[PBEsol] B3Co4 (C2/c), pressure: 5 GPa: maximum distance from Co to its first-shell neighbors = 2.225 angstrom, ΔV/V_0 = -1.688 %
[PBE] Co2Ir (Immm), (010) biaxial strain, ε = +4.5%: maximum distance from Co to its first-shell neighbors = 2.777 angstrom, strain component in the direction normal to (010) = -4.625 %
[LDA] CoNiSi4 (C2/m), (001) biaxial strain, ε = +3%: maximum distance from Co to its first-shell neighbors = 2.336 angstrom, strain component in the direction normal to (001) = -2.726 %
[PBE] Co3NiSi8 (Pmmm), uniaxial strain ∥ [001]: +1%: maximum distance from Co to its first-shell neighbors = 2.339 angstrom, average Poisson strain = -0.322 %
[r2SCAN] CoSe4V2 (C2/m), uniaxial strain ∥ [100]: +2%: maximum distance from Co to its first-shell neighbors = 2.472 angstrom, average Poisson strain = -0.380 %
[PBEsol] RuCo2NiSi8 (Cmmm), +2% biaxial strain in the (001) plane: maximum distance from Co to its first-shell neighbors = 2.357 angstrom, strain component in the direction normal to (001) = -2.256 %
[PBE] Co5Fe6Ni (Pmmm), uniaxial strain ∥ [010]: +1.6%: maximum distance from Co to its first-shell neighbors = 2.473 angstrom, average Poisson strain = -0.670 %
[r2SCAN] W2CoPt (Pmm2), at 4 GPa: maximum distance from Co to its first-shell neighbors = 2.795 angstrom, ΔV/V_0 = -1.254 %